ScAlWO$_{6}$ (P312) by GGA-PBEsol => lowest Γ-point phonon frequency excluding acoustic modes (imaginary reported as negative) 108.9 cm⁻¹, average high-frequency dielectric constant 5.144, c-axis κ$_{lat}$ at room temperature 6.181 W/m·K, static refractive index n(0) averaged over directions 2.268, birefringence (n$_{e}$ − n$_{o}$) -0.084
BaSBr (Immm) by r²SCAN => lowest Γ-point phonon frequency excluding acoustic modes (imaginary reported as negative) 51.50 cm⁻¹, orientation-averaged phonon thermal conductivity at room temperature 2.205 W/m·K, orientation-averaged phonon thermal conductivity at room temperature for isotopically pure material 2.212 W/m·K
1T-TaS$_{2}$, +3.6% strain along [11-20], no Poisson relaxation by optB88-vdW => lowest Γ-point phonon frequency excluding acoustic modes (imaginary reported as negative) 189.8 cm⁻¹
CoAlO3 (R-3), using the TiAlO3 cell parameters by r²SCAN => lowest Γ-point phonon frequency excluding acoustic modes (imaginary reported as negative) 254.8 cm⁻¹